Computed values

Q: What does r2SCAN give for Pd8SiSb2 [C2/m]?
A: The L* (CIELAB colour) is 78, the CIELAB red-green coordinate a* is 2, the b* value is 5 and the C* value in CIELAB color space is 5.

Task: estimate the r2SCAN+rVV10 result for Pt3IrS8 [R-3m].
Answer: L* (CIELAB colour) 68, CIELAB red-green coordinate a* -1, b* value -4 and C* value in CIELAB color space 4

Q: What does r2SCAN+rVV10 give for orthorhombic PdSe2 [Pbca]?
A: The L* (CIELAB colour) is 71, the CIELAB red-green coordinate a* is 3, the b* value is 2 and the C* value in CIELAB color space is 4.

Task: estimate the r2SCAN result for Sc5IrGa4 [P4/mmm].
Answer: L* (CIELAB colour) 80, CIELAB red-green coordinate a* 0.00, b* value 3 and C* value in CIELAB color space 3